Calculated properties

With r2SCAN meta-GGA, we obtain for orthorhombic SrMnOS (#62) an average Sr Bader charge of 1.56 e, an average Mn Bader charge of 1.29 e, an average O Bader charge of -1.42 e and an average S Bader charge of -1.42 e.
With r2SCAN meta-GGA, we obtain for orthorhombic CaCuAsO₄ (#74) an average Ca Bader charge of 1.64 e, an average Cu Bader charge of 0.66 e, an average As Bader charge of 2.79 e and an average O Bader charge of -1.27 e.